crystal & method & remark & Cahill-Pohl minimum thermal conductivity at 300 K [W m⁻¹ K⁻¹] & high-temperature limit of the Cahill-Pohl minimum thermal conductivity [W m⁻¹ K⁻¹] & longitudinal speed of sound [km/s] & transverse sound velocity vt [km/s] \\
\hline
a-Si0.65N0.35 (density 2.403 g/cm³) & r²SCAN+rVV10 & a learned potential made the glass & 1.2 & 1.6 & 8.23 & 5.02 \\